{"compound": "lanthanum zinc silicide (LaZnSi)", "space_group": "P63/mmc", "method": "hybrid DFT (HSE06)", "density of states N(E) averaged over approximately E_F ± 0.2 eV [states/eV per atom]": 0.545}
{"compound": "Y-Cu-In compound Y5CuIn4", "space_group": "P4/mmm", "method": "PET-OMat-S (machine-learned potential)", "atomic volume [Å3/atom]": 26}
{"compound": "Si8C7Ge", "space_group": "Pmm2", "method": "AM05", "density of states N(E) averaged over approximately E_F ± 0.4 eV [states/eV per atom]": 0.068}
{"compound": "niobium titanium carbide (NbTi5C6)", "space_group": "P2/m", "method": "DFT (LDA)", "density of states N(E) averaged over approximately E_F ± 0.4 eV [states/eV per atom]": 0.227}